Calculated properties

PBEsol gives the band of the C-H stretch of CH2 bonded to C and N (the 2nd highest in wavenumber of 3 such; 3 modes per cell) at the reacting site after the step Hf(NEtMe)4 → Hf(NEtMe)3* + NEtMe* on Si₃N₄(0001) (β phase, clean surface) (supercell cross-section 1.5 nm²) (remark: not checked against measurements; the product may have lower forms) a per-cell infrared absorption intensity for light polarized normal to the surface of 20 km/mol.

ωB97M-V//PBE0-D3(BJ) gives the gas-phase reaction GeCl4(thf) → GeCl4 + THF (thf: tetrahydrofuran) (remark: not checked against measurements; a ligand is only loosely held) a bond dissociation enthalpy, ΔH_298 of 18.1 kJ mol⁻¹, a Gibbs free energy change of the reaction at 298 K and 1 bar of -23 kJ mol⁻¹, a Gibbs free energy change of the reaction at 500 K and 1 bar of -54 kJ mol⁻¹ and a Gibbs free energy change of the reaction at 700 K and 1 bar of -86 kJ mol⁻¹.

r²SCAN with HSE06 band edges gives gallium substituting for niobium in trigonal lithium niobate (remark: a further charge may be stable) a lowest stable defect charge state of -2 e.

r²SCAN+rVV10 predicts that the polar Pca2₁ phase of HfO₂ with 6.25 cat.% Ti ((001) epitaxial film, biaxial strain of -1%, alloy modelled by one Hf₃₀Ti₂O₆₄ SQS, spatially uniform switching where the spacer layers turn polar and the polar layers turn into spacers) has a volume per cation at the transition state of 32.43 Å^3 and a calculated band gap (at the transition state) of 3.6 eV.

PBE0-D3(BJ) gives gaseous SiCl3(NiPr2) a shortest center-to-ligand Si-Cl distance of 2.037 Å, a longest Si–Cl coordination distance at the Si center of 2.050 Å, a Si-L bond length (L bound through N) of 1.680 Å, a q(Si) of the central atom, IAO of 1.22 e and a QTAIM charge on the central Si of 3.01 e.

r²SCAN on r²SCAN+rVV10 geometries gives an N atom (in C4H12NOSi; bonded to 2 C and Si; accepting an H bond from O) of the adsorbed product of the step O-SiH2(NEt2)* + N2O → O-SiH(NEt2)(OH)* + N2 (earlier: SiH2(NEt2)2 binds at O-H and loses NEt2 as HNEt2) on silanol-terminated SiO₂ (α-cristobalite, (101) face) with 4.9 single ≡Si–OH sites per nm² (adsorbed at a surface density of 0.61 × 10¹⁴ per cm²) (remark: the product may have lower forms) a ground-state q_Bader(N) of -1.54 e, a Q_Bader of N (final state, incl. core-hole charge) of -1.32 e and a Bader electron gain ΔN of the adsorbate in response to core ionization (overestimates the transferred charge) of 0.11.

r²SCAN+rVV10 gives α-Al₂O₃(0001) (initially bare) at a coverage of 5.1 HBr/nm² (1.37 nm^2 surface supercell) a vacuum-level shift ΔE_vac from the unmodified surface, with the slab-interior potential as reference of 2.33 eV.

HSE06 (relaxed in HSE06) gives a molecule of O₂ occupying an interstice in an amorphous oxide of In and Zn in the atomic ratio 1:3 (at a site beside a void where it rests at charge 0 as a triplet O2 molecule, with O bonded to Zn at 2.36 Å, and O bonded to Zn at 2.31 Å) (remark: a learned potential made the glass; not checked against measurements, and a related check on crystals missed; one site in one model) a (1-/2-) level's depth below the conduction band minimum of 0.58 eV.

LAK on r²SCAN geometries gives an O atom (bonded to 1 In, 1 Ga and 1 Zn; to 1 In, 1 Ga and 2 Zn without the defect; 2.98 Å from the defect) at an O vacancy (charge +2; the missing O was bonded to 1 In and 3 Zn; nearest metals Zn at 2.2 Å, In at 2.2 Å, Zn at 2.4 Å, Zn at 2.5 Å and Zn at 3.3 Å) in amorphous InGaZnO₄ (remark: such values missed their lab check; a learned potential made the glass) a ¹⁷O NMR quadrupolar coupling parameter C_Q of 4.99 MHz.

transition-state theory on r²SCAN+rVV10 predicts that the reaction Hf(NMe2)4 → C8H23HfN4* + H* (by C-H scission; Hf(NMe2)4 = tetrakis(dimethylamido)hafnium) at a full inhibitor layer of 1,3-dimethylimidazol-2-ylidene (bound by IMe → C5H7N2* + ½ H2; 3.4 per nm²) on clean (111) facet of Cu (10 Pa gas pressure, 1.48 nm² cell) (remark: not checked against measurements; a product has no bond to the surface, and might desorb; assumes that the H is carried off; its electronic state is in doubt; the inhibitors move aside, over an unknown barrier; with estimated vibrations) has a log10 of the site-normalised net rate (s⁻¹) at 150 °C, parallel reactions not considered of -18.7, a log10 of the site-normalised net rate (s⁻¹) at 250 °C, parallel reactions not considered of -16.1 and a log10 of the site-normalised net rate (s⁻¹) at 350 °C, parallel reactions not considered of -14.4.

TASK gives SiO₂ on Si(001) (at interface 2) (remark: one small model of the interface; the same calculation in HSE06 missed its lab check) a hole barrier from Si into amorphous SiO₂ (VBM of Si minus VBM of amorphous SiO₂) of 3.66 eV and a conduction band offset, EC(a-SiO₂) − EC(Si) of 3.84 eV.

optB88-vdW//r²SCAN+rVV10 gives MoO2Cl2 adsorbed on a full inhibitor layer of benzenethiol (bound by PhSH → C6H5S* + ½ H2; 2.8 per nm²), less one molecule per cell, on bare TiN(100) (1.78 nm² cell) (remark: not checked against measurements; its electronic state is in doubt) a molecular ΔE_ads (negative for binding) of -3.72 eV.

a collision-limit estimate on PBE0-D3(BJ) gives the gas-phase reaction ZnCl(NHtBu) → ZnCl + NHtBu (remark: not checked against measurements) a log₁₀ of the upper-bound high-pressure-limit rate coefficient in s⁻¹ at 200 °C of -14.9, a log₁₀ of the upper-bound high-pressure-limit rate coefficient in s⁻¹ at 300 °C of -9.0 and a log₁₀ of the upper-bound high-pressure-limit rate coefficient in s⁻¹ at 400 °C of -4.9.

rev-vdW-DF2 predicts that CpH adsorbed on Si-terminated TiSi(210) (axes b < c < a) has a ΔZPE of adsorption of 0.02 eV, a q_Bader(ads) of -1.01 e, an adsorption-induced work function change at a coverage of one adsorbate per 0.97 nm² of -0.62 eV and a largest harmonic frequency of the adsorbed species of 3117 cm^-1.

r2SCAN predicts that an In atom (bonded to 5 O; 3.51 Å from the defect) at an O vacancy holding one H (charge +1; as H on metal; the missing O was bonded to 1 In and 3 Zn; nearest metals Zn at 1.7 Å, In at 2.2 Å, Zn at 2.4 Å, Zn at 2.5 Å and In at 3.3 Å) in In-Zn-O in the amorphous phase (In:Zn at. ratio 1:1) (remark: not checked against measurements; a learned potential made the glass; without the cell's charged background, about 0.2 eV higher per unit of positive charge; with the core hole its sign may differ) has an initial-state chemical shift of the In 1s binding energy from its mean in the defect-free film of 0.25 eV and an initial-state In 1s core-level shift (CLS) from the same atom's binding energy in the pristine structure of -0.06 eV.

rev-vdW-DF2 gives TaI adsorbed on N-terminated ε-TaN(10-11) (remark: this method missed its lab check) an E_form (ref. Ta(s), HI(g), H₂(g)) of -1.33 eV.